Computed values

TaS2 (Pa-3) by LDA (remark: doubtful: it includes the strain energy of another functional's geometry) => relative total energy (P-6m2 phase taken as zero) 421.3 meV/atom
SrAuBi (R3m) by HSE06 (remark: doubtful: it includes the strain energy of another functional's geometry) => relative total energy (P-6m2 phase taken as zero) 5.74 meV/atom